First-principles data

Q: What does DFT (PBEsol) give for Au5Cu2InSn8 (P-1, no. 2)?
A: The electronic density of states near the Fermi level (within about 0.4 eV) is 0.378 states/eV per atom.

Q: What does HSE06 hybrid DFT give for neutral interstitial Al (Al(i)) in Ca2AgGa3Al4 (P-4m2, no. 115) (periodic cell with 30 atoms)?
A: The electronic density of states near the Fermi level (within about 0.4 eV) is 0.206 states/eV per atom.

Q: What does HSE12s give for MoIr3 (P63/mmc)?
A: The electronic density of states near the Fermi level (within about 0.4 eV) is 0.501 states/eV per atom.

Q: What does HSE06 hybrid DFT give for a Pb dopant on a Ca site (Pb(Ca)) (13-fold site) in Ca4In2O (I41/amd, no. 141) (1 of 16 replaced)?
A: The electronic density of states near the Fermi level (within about 0.4 eV) is 0.274 states/eV per atom.